Computed values

With LDA, we obtain for the face-centered cubic Ru(111) surface (11.0 Å thin film) (remark: doubtful: it includes the strain energy of another functional's geometry) a surface energy of 2.87 J/m². With RPBE, we obtain for the (001) surface of wulfenite (PbMoO4) [I41/a] (15.4 Å film) (remark: doubtful: it includes the strain energy of another functional's geometry) a surface energy of 0.17 J/m². Calculations on the Na3Li3Cl4I2(110) surface [P2/m] (10.4 Å thin film) with PBEsol yield a surface energy of 0.31 J/m². Calculations on a (010)-oriented surface of indium aluminum gallium arsenide (In3AlGaAs5) [Cm] (6.3 Å thin film) with PBEsol yield a surface energy of 0.65 J/m².